{"formula": "solute Si(OSiH3)2(OH)-OSiH3 in liquid H2O", "case": "bond at the dash intact, prior to any attack", "xc": "B3LYP-D4/C-PCM", "distance between the central Si and the leaving O [Å]": 1.622}
{"formula": "gas-phase dissociative electron attachment e⁻ + TaF4(SMe) → TaF3(SMe)⁻ + F", "xc": "B2GP-PLYP-D3(BJ)//ωB97X-D3(BJ)", "remark": "not checked against measurements", "thermochemical threshold at 0 K [eV]": 4.45}
{"formula": "MoOCl4 adsorbed on Si-terminated tetragonal MoSi2(112) precovered with 16.9 Si per nm²", "case": "1.24 nm² cell", "xc": "optB88-vdW//rev-vdW-DF2", "remark": "the same calculation in rev-vdW-DF2 missed its lab check on clean surfaces; the surface itself rearranges; the layer rearranges into a lower form than its reference; the layer has a lower arrangement that the search missed", "adsorbate binding energy (negative = attractive) [eV]": -2.89}
{"formula": "the gas-phase dissociation CHF2Cl → CF2Cl + H", "xc": "r2SCAN-D4//ωB97X-D3(BJ)", "remark": "not checked against measurements", "bond dissociation energy at 0 K [eV]": 4.05}
{"formula": "trimolybdenum silicide", "sg": "Pm-3n", "case": "random distribution of Mo on the Si sublattice, Si-site fraction 48%, overall site fraction 12.0/100", "xc": "r2SCAN on PBEsol geometries", "approximate Si share of the projected DOS at the Fermi level [%]": 1, "approximate Mo share of the projected DOS at the Fermi level [%]": 99}
{"formula": "Sn-substituted InP (F-43m, In-site dopant fraction 6.25%, dopant concentration 1.2×10²¹ cm⁻³)", "case": "ordered neutral dopants, r2SCAN+rVV10 lattice parameters of the pristine host, spin-orbit coupling neglected", "xc": "TASK on r2SCAN geometries", "remark": "not checked against measurements; its carriers are neither clearly free nor bound; the conduction band edge is ill-defined", "doping-induced shift of the lowest majority-spin CBM sublevel [eV]": -0.336, "spectral weight of the lowest majority-spin level of the split conduction band minimum [%]": 78, "2nd-lowest majority-spin CBM sublevel shift (doped minus undoped) [eV]": 0.587, "spectral weight of the second-lowest level into which the conduction band edge splits (majority spin) [%]": 19}
{"formula": "gallium-doped TiO2 anatase (2 Ga in place of titanium and 1 vacant oxygen site in 8 formula units)", "case": "lowest-energy config. found, stress = 0, SG C2/m, ideal anatase axes, a ≤ b", "xc": "DFT (LDA)", "remark": "not checked against measurements; the anatase cell is probably only metastable", "a [Å]": 3.574, "b [Å]": 3.809, "lattice constant c [Å]": 10.017, "unit-cell volume per formula unit (V/Z) [Å3]": 33.95, "largest cell-angle deviation Δθ_max from 90° [degrees]": 5.1}
{"formula": "bixbyite indium sesquioxide", "case": "V_{O}–H_{i} pair, net magnetization 1 μB (q = +2), 0 μB (q = +1), metastable geometry for q = +2", "xc": "DD-r2SCAN", "remark": "one charge is never the lowest (negative U); the pair isn't bound at some charges; from an extrapolated curve; such values missed their lab check", "Franck–Condon relaxation energy in charge state +2 after a vertical transition from charge state +1 [eV]": 2.37, "Franck–Condon relaxation energy in charge state +1 after a vertical transition from charge state +2 [eV]": 1.81}